[r2SCAN+rVV10//rev-vdW-DF2] reaction Co(CO)* → Co* + CO* on Si-terminated CoSi2(111) precovered with 2.7 Co per nm², lateral cell area: 1.12 nm² (remark: the same calculation in rev-vdW-DF2 missed its lab check on clean surfaces' barriers; may include the slab's own magnetism; the program warned about an electronic state; only an estimate, as no saddle converged): reverse activation barrier from the separately adsorbed products = 1.16 eV
[optB88-vdW//rev-vdW-DF2] the reaction IrF* → Ir* + F* on Ir(111) precovered with 16.5 Si per nm², 1.03 nm² cell (remark: the same calculation in rev-vdW-DF2 missed its lab check on clean surfaces' barriers; the surface itself rearranges; the layer has a lower arrangement that the search missed; the barrier may be far too high, as the path may not begin at the reactant's lowest pose; counts from the reactant's rearranged layer; the top may be too high, as its layer is in a higher form than the reactant's; the layer is metastable): reverse activation barrier from the separately adsorbed products = 2.21 eV